DFT results

## Mn6AlP4 [No. 187]
DFT (r2SCAN) results
net magnetic moment: 0.00 μB/atom

## Na3RhF7 [No. 8]
DFT (r2SCAN) results
net magnetic moment: 0.09 μB/atom

## Na3GaCr2S6 [No. 12]
DFT (r2SCAN) results
net magnetic moment: 0.00 μB/atom

## Sc4C2Se [Cmcm]
DFT (r2SCAN) results
net magnetic moment: 0.00 μB/atom

## Mn5O8 [No. 12]
r²SCAN+U results
net magnetic moment: 0.00 μB/atom

## V3CoRh2 [Cmmm]
DFT (r2SCAN) results
net magnetic moment: 0.00 μB/atom

## SrLaAg3 [No. 63]
DFT (r2SCAN) results
net magnetic moment: 0.09 μB/atom

## EuAmZrTiO6 [No. 216]
r²SCAN+U results
net magnetic moment: 1.40 μB/atom

## C11H15CuN3O5 [No. 2]
r²SCAN+rVV10 results
net magnetic moment: 0.03 μB/atom

## Ra2YV3O8 [Cmmm]
r²SCAN+U results
net magnetic moment: 0.00 μB/atom

## PuNiAsN [No. 129]
DFT (r2SCAN) results
net magnetic moment: 0.00 μB/atom

## Ti2TaIr [Ama2]
DFT (r2SCAN) results
net magnetic moment: 0.00 μB/atom